Decohesion at a (10$\bar{1}$0) layer of boron atoms substituting for aluminum in AlN (#186) (wurtzite (B4), planar density of B: 1.62 at./nm² (1 per 4 planar primitive cells), electrically neutral cell, cut through the 1.79 Å interlayer gap, termination: Al and N on both sides, B in the crystal, pre-cleavage) was studied in r2SCAN (remark: on a k-mesh that may miss the band edges), where its calculated effective band gap counting any in-gap defect levels equals 4.90 eV.
Within r2SCAN, B in fcc Rh (at the Σ5 (001) twist GB) (interstitial site, solute coverage 2.77 atoms/nm²) (remark: the solute changed the boundary's structure) is found to have a minimum B-Rh distance of 2.24 angstrom, a Bader charge q$_{B}$ of the B impurity of 0.07 e and an extra boundary-normal displacement of the grains compared with the clean boundary (positive = expansion) of 0.10 angstrom.
Within r2SCAN, heavily tungsten-doped In$_{2}$O$_{3}$ (Ia-3) with 6.25% indium-site substitution (1.9×10²¹ cm⁻³) (neutral dopants periodically arranged on sites of symmetry 2 with 6-fold oxygen coordination, undoped lattice constants from r2SCAN, SOC omitted) (remark: not checked against measurements; another form is close in energy, and other methods may prefer it) is found to have a W contribution to the conduction band minimum of 1.6 % and a conduction band edge spin splitting (minority minus majority) of 0.046 eV.
Within CCSD(T)//ωB97X-D3(BJ), F atom elimination from SnF$_{2}$(OH) upon gas-phase electron capture to leave the SnF(OH)⁻ anion (remark: not checked against measurements) is found to have a thermochemical onset at 0 K of 1.92 eV.
a free-standing (101) film of 2 cation layers cut from polar orthorhombic (Pmn21) HfO2 (indexed on a 3.4 × 5.1 × 3.8 Å cell, bare, faces named by its polarization as cut) was studied in r2SCAN+rVV10 (remark: not checked against measurements; the film left that phase as it relaxed, and what it became depends on the search), where its layer-resolved ECoN, cation layer 1 from the positive (P+) polar surface equals 4.7 and its layer-resolved ECoN, cation layer 2 from the positive (P+) polar surface equals 4.7.
Within r2SCAN+rVV10//rev-vdW-DF2, the reaction SiHF* → SiF* + H* on Si-terminated C54-TiSi2(111) (remark: the same calculation in rev-vdW-DF2 missed its lab check; the surface itself rearranges) is found to have an E$_{TS}$ − E$_{IS}$, with the adsorbed reactant as initial state of 0.60 eV.
The reaction Ru(chd)(CO)3 → Ru(chd)(CO)2* + CO (Ru(chd)(CO)3 = tricarbonyl(1,3-cyclohexadiene)ruthenium) at a full inhibitor layer of butylphosphonic acid (bound by BuPO3H2 + OH* → PC4H10O3* + H2O; 3.4 per nm²) on amorphous SiO$_{2}$ with 4.1 OH per 100 Å² of surface (at a gas pressure of 10 Pa, in a 1.45 nm² simulation cell) was studied in transition-state theory on ωB97M-V//r2SCAN+rVV10 (remark: not checked against measurements; from a constrained structure, not a true saddle; one patch of a glass that a learned potential made; the final products' energy is unknown; the slab has a lower form; with estimated vibrations), where its log10 of the net turnover frequency in s⁻¹ at 150 °C, neglecting competing reactions equals -40.4, its log10 of the net turnover frequency in s⁻¹ at 250 °C, neglecting competing reactions equals -32.8 and its log10 of the net turnover frequency in s⁻¹ at 350 °C, neglecting competing reactions equals -27.5.
The N-W pair (N$_{\mathrm{O}}$–W$_{\mathrm{Hf}}$) in ordered Hf$_{0.5}$Zr$_{0.5}$O$_{2}$ (#7) (polar orthorhombic phase, Hf and Zr in alternate (001) planes, charge +1, at a 3-fold site of O, C1 symmetry, atom: the defect's N, with 1 W, 1 Hf, 1 Zr and 6 O as neighbours) was studied in r2SCAN, where its Einstein frequency along the stiffest axis (all other atoms fixed) equals 940 cm⁻¹, its Einstein wavenumber along the intermediate principal axis (all other atoms fixed) equals 431 cm⁻¹ and its Einstein wavenumber along the softest principal axis (all other atoms fixed) equals 383 cm⁻¹.
Within PBEsol, monoclinic (P21/c) Hf$_{0.5}$Zr$_{0.5}$O$_{2}$ with Al on 6.25% and Ge on 3.12% of cation sites and compensating vacancies on 1.56% of O sites (fully relaxed Zr$_{15}$Hf$_{14}$Al$_{2}$GeO$_{63}$ supercell, one special quasi-random structure) is found to have a mean static dielectric constant at fixed strain of 19.2, a lowest principal low-frequency permittivity at constant strain, electronic plus ionic of 16.7, an intermediate principal static κ at fixed strain of 19.5 and a highest principal static relative permittivity at constant strain of 21.3.
The reaction Ni* + 2 Cl* + CH3OH(g) → Ni vacancy + NiCl(OCH3)(g) + HCl(g) at a top Ni atom (originally bonded to 5 Cl) on (10$\bar{1}$4) NiCl$_{2}$ surface (1.44 nm² supercell) was studied in HSE06-D3(BJ)//r2SCAN+rVV10 (remark: r2SCAN+rVV10 missed its lab check on which materials etch), where its overall reaction energy per atom removed equals 4.01 eV.
Within RPBE ΔSCF on r2SCAN+rVV10 geometries, a Cl atom (in Cl4Si2; bonded to Si, and to Ni of the surface) of reacted Si2Cl6 (split into Cl4Si2 (on Ni and Si) and 2 × Cl (on Si)) on bare Pnma-NiSi(010) (shortest cell edge along b) (at a coverage of 0.89/nm²) (remark: not checked against measurements; the thin slab distorts; the surface is metastable, as it has a lower form; other products may be lower) is found to have a Cl 2p3/2 BE shift (after adding the work function of the surface without adsorbates, reference: Cl attached to Si in Si$_{2}$Cl$_{6}$ vapor) of -2.75 eV.
Within r2SCAN, an O atom (bonded to 2 In and 1 Zn; to 3 In and 1 Zn without the defect; 2.56 Å from the defect) at interstitial H (charge -1; as H on metal; nearest metals In at 1.8 Å, In at 2.5 Å, In at 2.9 Å, Zn at 3.3 Å and Zn at 3.5 Å) in amorphous indium gallium zinc oxide with an atomic ratio of In:Ga:Zn = 4:1:1 (remark: such values missed their lab check; a learned potential made the glass; usually not the lowest form at this charge; includes a lasting rearrangement of the glass) is found to have a ¹⁷O quadrupolar coupling constant C_Q of -3.83 MHz and an EFG asymmetry parameter η of 0.87.
Within r2SCAN, an O atom (bonded to 2 In, 1 Ga and 1 Zn; 3.38 Å from the defect) at interstitial H (charge -1; as a hydroxyl; nearest metals Ga at 2.3 Å, Zn at 2.5 Å, In at 2.7 Å, In at 2.8 Å and Zn at 2.8 Å) in amorphous indium gallium zinc oxide with an atomic ratio of In:Ga:Zn = 2:1:1 (remark: not checked against measurements; a learned potential made the glass; it may ionize in a larger cell; metals trap two of the electrons, and in HSE06 such forms are almost never as stable as charge +1; includes a lasting rearrangement of the glass; without the cell's charged background, about 0.2 eV higher per unit of positive charge; with the core hole its sign may differ) is found to have an O 1s XPS binding energy shift (initial-state approximation) referenced to the mean of all O sites in the defect-free film of 0.17 eV and an O 1s BE shift (initial state only, same atom, defective minus pristine) of -0.22 eV.
A surface Pt atom (bonded to H and 9 Pt; level with the adsorbate-free surface's top heavy atom; one of 3 alike) beside the adsorbed product of the step Ru(dmbd)(CO)3 → C9H9O3Ru* + H* (Ru(dmbd)(CO)3 dissociates at a C-H bond of one of the diene's methyls; dmbd = 2,3-dimethylbutadiene) on bare Pt(111) (coverage 0.94 per nm²) was studied in r2SCAN ΔSCF on r2SCAN+rVV10 geometries (remark: its lab check passed, but had no case like this; the program warned about the relaxation's electronic state; the product may have lower forms), where its Pt 4f7/2 core-level binding energy relative to E$_{F}$ (calibrated against one experimental peak) equals 70.90 eV, its ΔE$_{B}$(Pt 4f7/2) relative to the substrate line equals -0.16 eV, its initial-state contribution to the Pt 4f7/2 core-level shift relative to the substrate peak equals -0.39 eV and its final-state (screening) contribution to the Pt 4f7/2 binding energy shift from the substrate line equals 0.23 eV.
the conversion of adsorbed H$_{2}$O and adsorbed chlorine into adsorbed HCl and adsorbed OH on Co/Si-terminated CoSi$_{2}$(110) was studied in harmonic transition-state theory on optB88-vdW//rev-vdW-DF2 (remark: the same calculation in rev-vdW-DF2 missed its lab check on barriers), where its 200 °C forward rate constant per site at unit coverages, log10(k/s⁻¹) equals 9.4, its 300 °C forward rate constant per site at unit coverages, log10(k/s⁻¹) equals 9.8, its 400 °C forward rate constant per site at unit coverages, log10(k/s⁻¹) equals 10.1 and its log10 of the site-normalized backward rate constant in s⁻¹ at unit coverages, 300 °C equals 11.3.
gaseous Co(NMe2)2 (name: bis(dimethylamido)cobalt) was studied in B2GP-PLYP-D3(BJ)//ωB97X-D3(BJ) (remark: not checked against measurements; spin-contaminated; not a one-electron transition, so may not be a spectrum's first strong band), where its vertical electron affinity (VEA) equals 0.87 eV and its E(neutral) − E(anion) at the anion's equilibrium geometry equals 1.05 eV.
Within HSE06 on r2SCAN+rVV10 geometries, the 8-formula-unit cell of α-PbO$_{2}$-phase TiO$_{2}$ containing 2 Sc and 1 Mo in place of Ti atoms (most favorable arrangement found, no external stress) (remark: the same calculation in r2SCAN+rVV10 missed its lab check; these methods wrongly put other TiO2 phases below rutile; the α-PbO2-type cell's phonons weren't tested) is found to have an energy with the rutile phase taken as zero of -25.2 meV per formula unit.
an O vacancy in amorphous In-Ga-Zn oxide (In:Ga:Zn = 1:1:4) (mean over sites) was studied in HISS + transition-state theory with r2SCAN prefactors (remark: a learned potential made the glass; not checked against measurements), where its lg(k/s⁻¹) of lowest-barrier vacancy hopping at 100 °C in charge state +2 equals 3.7, its lg(k/s⁻¹) of lowest-barrier vacancy hopping at 250 °C in charge state +2 equals 6.4 and its lg(k/s⁻¹) of lowest-barrier vacancy hopping at 400 °C in charge state +2 equals 7.9.
Within RPBE//rev-vdW-DF2, the reaction cod* → cyclo[CH2CH2CHCHCH2CHCHCH]* + H* on Si-terminated PtSi(011) (axes b < a < c) (cod: 1,5-cyclooctadiene) is found to have an E$_{TS}$ − E$_{IS}$, with the adsorbed reactant as initial state of 1.78 eV and an E$_{TS}$ relative to the gas-phase reactant of 0.77 eV.
Within r2SCAN+rVV10, a Cl atom (bonded to Ga of the surface) of reacted SiH2Cl2 (split into ClH2Si (on O and Zn) and Cl (on Ga)) on InGaZnO$_{4}$ (amorphous, bare surface) (at a coverage of 0.86/nm²) (remark: one small patch, and a learned potential made the glass; other products may be lower) is found to have a bond length between adsorbate Cl and surface Ga of 2.14 angstrom and a vertical offset Δz from the highest non-H atom of the pre-adsorption surface of -0.1 angstrom.
SiH$_{4}$(a) → SiH$_{3}$(a) + H(a) on the Mo(110) surface with a preadsorbed oxygen density of 10.7 atoms/nm² (supercell area of 1.12 nm²) was studied in optB88-vdW//rev-vdW-DF2 (remark: not checked against measurements; an adsorbed state may be short-lived; it may split as it lands; the layer rearranges into a lower form than its reference; the layer rearranges into a higher form than its reference, and a lower one may exist; the layer has a lower arrangement that the search missed), where its reaction energy relative to isolated adsorbed species, without coadsorbate interactions equals -0.74 eV.
Within HISS, interstitial H (H$_{\mathrm{i}}$) in sapphire (Al$_{2}$O$_{3}$) (net magnetization 0 μB (q = +1), 1 μB (q = 0)) (remark: one charge is never the lowest (negative U)) is found to have a configuration coordinate displacement ΔQ for the +1/0 transition of 2.19 amu^½ Å and a largest atomic displacement between the +1 and 0 charge states of 1.00 angstrom.
gaseous SiHFClBr (name: bromochlorofluorosilane) was studied in binary-encounter-Bethe (BEB) theory on Hartree-Fock orbitals with an ωB97M-V threshold (remark: not checked against measurements), where its total electron-impact ionization cross section Q$_{ion}$(100 eV) equals 9.87 Å², its total electron-impact ionization cross section Q$_{ion}$(200 eV) equals 7.82 Å², its total electron-impact ionization cross section Q$_{ion}$(500 eV) equals 4.58 Å² and its total electron-impact ionization cross section Q$_{ion}$(1000 eV) equals 2.78 Å².
the gas-phase dissociative ionization e⁻ + Si(OH)(OEt)3 → Si(OEt)3 + OH⁺ + 2 e⁻ was studied in r2SCAN-D4//ωB97X-D3(BJ) (remark: not checked against measurements), where its thermochemical onset at 0 K equals 18.61 eV.
Within ωB97X-D3(BJ), gaseous SiCl3(OSiH3) (name: trichloro(siloxy)silane) is found to have a Hirshfeld charge of the silicon centre of 0.42 e, a q$_{Hirshfeld}$ per Cl atom of -0.09 e and a Hirshfeld charge on the siloxo ligand of -0.14 e.
HfCl4 adsorbed on a full inhibitor layer of pyridine (bound by pyridine → C5H4N* + ½ H2; 4.7 per nm²), less one molecule per cell, on clean Cu(111) surface (surface cell area 1.48 nm²) was studied in transition-state theory on optB88-vdW//r2SCAN+rVV10 (remark: not checked against measurements; it binds more strongly between the inhibitors; rates may be too high at low temperature; with estimated vibrations), where its molecular desorption activation energy from the local Arrhenius slope at 250 °C equals 0.72 eV, its log10 of the molecular desorption rate constant in s⁻¹ at 150 °C equals 7.3, its log10 of the molecular desorption rate constant in s⁻¹ at 250 °C equals 9.0 and its log10 of the molecular desorption rate constant in s⁻¹ at 350 °C equals 10.1.
F on C's site in 4H-SiC (P63mc) (on the hexagonal site of C, net spin 1 μB at charge 0 and 0 μB at charge -1, in a metastable form at charge 0) was studied in r2SCAN + one-dimensional multiphonon theory with HSE06 coupling (remark: such values missed their lab check badly, and real capture can be far faster), where its direct multiphonon electron capture cross-section at room temperature, charge state 0 equals 3.4e-15 cm².
Within ωB97X-D3(BJ), gaseous ZrF3(OH) (name: trifluoro(hydroxo)zirconium) is found to have an E$_{ZPE}$ of 0.503 eV, a lowest harmonic frequency of 163 cm⁻¹ and a max. harmonic vib. freq. of 4009 cm⁻¹.
Within PBEsol, Pca2₁ Hf$_{0.5}$Zr$_{0.5}$O$_{2}$ with 6.25% Sn on the cation sites ((001) layer biaxially strained by +2%, one Hf$_{15}$Zr$_{15}$Sn$_{2}$O$_{64}$ quasirandom cell, no configurational averaging) (remark: not checked against measurements) is found to have a cell parameter a of 5.353 angstrom, a cell length b of 5.133 angstrom and a cell length c of 5.007 angstrom.
Within HSE06 on r2SCAN geometries, an O atom (bonded to 1 In, 1 Ga and 2 Zn; 3.97 Å from the defect) at interstitial H (charge -1; as a hydroxyl; nearest metals Zn at 2.4 Å, Zn at 2.4 Å, Ga at 2.5 Å, Zn at 2.6 Å and Ga at 2.8 Å) in amorphous indium gallium zinc oxide with an atomic ratio of In:Ga:Zn = 4:2:3 (remark: such values missed their lab check; a learned potential made the glass; it may ionize in a larger cell; metals trap two of the electrons, and in HSE06 such forms are almost never as stable as charge +1) is found to have a ¹⁷O quadrupolar coupling constant C_Q of -2.63 MHz.
The etch step (*Si)2(*SiF)Si• + IF5(g) → (*Si)2(*SiF)SiF + IF4(g) (the dangling bond taking F from IF5) on (2×1) Si(100) with F on every dimer atom, one each (1.18 nm² supercell) was studied in HSE06-D3(BJ)//r2SCAN+rVV10 with a CCSD(T) cluster correction (remark: this method missed its lab check on barriers; semilocal DFT tends to lower or remove radicals' barriers), where its largest cumulative energy rise from any state to a later one on the reaction and desorption pathway equals 0.45 eV.
V_HfV_Al in HfAl (#63) was studied in PBEsol + transition-state theory with r2SCAN vibrations (remark: the same calculation in r2SCAN missed its lab check on diffusion in compounds; a lower path may exist), where its log10 of the defect diffusion coefficient along the b axis in cm²/s at 300 °C equals -20.7.